Rb4K8SbAsBi2 (space group Imm2) by GGA-PBEsol => energy of mixing ΔE$_{mix}$ (reference states: Rb$_{2}$K$_{4}$SbBi and Rb$_{2}$K$_{4}$AsBi, both in space group P$\bar{6}$m2) -0.295 meV/atom